First-principles data

Q: What does r2SCAN+rVV10 give for one Na atom on defect-free freestanding single-layer 1T-PtS2 (at the top of the penetration barrier)?
A: The distance from the sheet's mid-plane is 0.92 Å, the electrons lost by Na according to Bader charge analysis is 0.81 e, the Hirshfeld atomic spin moment, Na is 0.01 μ_B, the total spin moment of the cell is 1 μ_B, the r_min(Na–S) is 2.39 Å and the r_min(Na–Pt) is 2.46 Å.

Task: estimate the r2SCAN ΔSCF on HSE06 geometries result for an O atom (bonded to 3 Al at 1.76 to 1.93 Å; 4.4 Å from the defect's centre; 1.4 Å into the amorphous Al2O3 from the interface at the N face (000-1) of Al0.25Ga0.75N) at an O vacancy (charge +2; 1.1 Å into the amorphous Al2O3 from the interface at the N face (000-1) of Al0.25Ga0.75N) in a stack of Al2O3 layer on the (0001) surface of Al0.25Ga0.75N (remark: atoms' shifts narrowly missed their lab check; one small model of the interface; the glass has partly ordered; includes a wider rearrangement of the stack; not converged with the cell's size).
Answer: O 1s core-level shift relative to the same atom in the defect-free structure 1.60 eV

Task: estimate the HSE06 result for B_C-B_Si in 4H-carborundum [P63mc] (4H, charge state -1, S = 1/2, hexagonal Si and quasi-cubic C sites, approximately Cs symmetry).
Answer: summed spin population Σρ(B) 0.59 electrons, summed spin population Σρ(C) 0.30 electrons and summed spin population Σρ(Si) 0.12 electrons

Q: What does r2SCAN+rVV10 give for an isolated Co adatom on a pseudomorphic Ta monolayer on Mo(110) (remark: functionals disagree on its spin; the added element's arrangement is assumed)?
A: The nearest-neighbour distance to Ta at the preferred adsorption site is 2.46 Å, the Δz from the clean surface's topmost atom, at the most stable binding site is 1.83 Å, the net atomic charge from Bader analysis at the most stable site is -0.49 e and the adatom local spin magnetic moment, magnitude, by Hirshfeld analysis at the energetically most favourable site is 1.76 μ_B.

Task: estimate the RPBE result for the Sn solute–vacancy exchange jump into a neighboring Au site of gold [Fm-3m] (jump vector (0, 0.5, 0.5) in fractional coordinates, jump length 2.92 Å) (remark: not checked against measurements).
Answer: saddle-point energy relative to the initial state 0.38 eV

Q: What does PBE0-D3(BJ) give for gaseous Ir(cod)Cp (cod: 1,5-cyclooctadiene)?
A: The distance from the Ir centre to the nearest C ligand atom is 2.092 Å, the longest distance from the central Ir to a coordinated C is 2.266 Å, the intrinsic atomic orbital charge of the central Ir atom is 0.82 e and the atoms-in-molecules (AIM) charge of the central Ir is 0.56 e.

Task: estimate the PBEsol (partly with r2SCAN force constants) + T-matrix and Boltzmann transport result for a Ti_Al center in wurtzite aluminium nitride (zero charge, 1 unpaired e⁻, directional avg.) (remark: the same calculation in r2SCAN missed its lab check; leaves out scattering by the defect's spin or reorientation; the force constants are rough; sensitive to a small gap between the defect's levels).
Answer: defect density threshold for 10% suppression of κph at T = 300 K 4.5e+18 per cm³ and defect density threshold for 50% suppression of κph at T = 300 K 7.9e+19 per cm³

Task: estimate the PBE0-D3(BJ) result for the gas-phase reaction Ga(MeCp) → Ga + MeCp (remark: not checked against measurements).
Answer: bond dissociation enthalpy at 298 K 335.7 kJ mol⁻¹ and ΔS(298 K, 1 bar) for the reaction 139 J/(mol K)

Task: estimate the PBEsol ΔSCF on r2SCAN geometries result for a F_As center in zinc-blende gallium monoarsenide [F-43m] (charge +2, atom: As with 4 Ga at 2.39 to 2.49 Å, 4.7 Å from the defect) (remark: such values missed their lab check; one k-point can split like atoms by about 0.3 eV).
Answer: As 3d BE shift vs. pristine crystal 0.53 eV

Q: What does r2SCAN+rVV10 give for MoCl5 adsorbed on a-SiO2 substrate with 4.1 Si-CH3 sites per square nanometre (1.45 nm² periodic slab model) (remark: one patch of a glass that a learned potential made; the slab may have a lower form)?
A: The shortest Cl–H distance between the molecule and the surface (Cl in the molecule, H in the surface) is 2.86 Å and the adsorbate net charge from Bader analysis is 0.00 e.

Q: What does harmonic transition-state theory on RPBE//rev-vdW-DF2 give for the reaction SiBr2(CH3)2* → SiBr(CH3)2* + Br* on W(110) (remark: the barrier may be too low, as DFT didn't follow the whole path)?
A: The log10 of the site-normalized backward rate constant in s⁻¹ at unit coverages, 300 °C is 11.7 and the base-10 logarithm of the reactive sticking coefficient at 300 °C is -10.1.

Q: What does LDA give for monoclinic P21/c Hf0.5Zr0.5O2 with 6.25% cation-site Gd doping and 1.56% of O sites vacant for charge compensation (epitaxially strained to the (001) plane of the polar phase at +2% biaxial strain, in its own lowest-energy orientation, single Hf15Zr15Gd2O63 SQS) (remark: not checked against measurements)?
A: The min(apc, bpc, cpc) is 5.115 Å, the bpc (apc ≤ bpc ≤ cpc) is 5.123 Å and the long-axis lattice parameter of the pseudocubic cell is 5.317 Å.